| compound | symmetry | functional | result |
|---|---|---|---|
| CrSeBr | Pmmn | r²SCAN | theoretical density 4.64 g/cm^3; energy relative to competing phases 5 meV atom⁻¹; energy of cohesion 3.40 eV per atom |
| AuScS₂ | P6₃/mmc | r²SCAN+rVV10 | theoretical density 5.68 g/cm^3; energy relative to competing phases 36 meV atom⁻¹; energy of cohesion 4.91 eV per atom |
| HgIn₂S₂ | P-3m1 | r²SCAN+rVV10 | theoretical density 5.95 g/cm^3; energy relative to competing phases 48 meV atom⁻¹ |
| Ba₂BiAs₂ | Immm | PBE+D3 | theoretical density 6.83 g/cm^3; density of states at the Fermi energy 0.39 per eV per atom |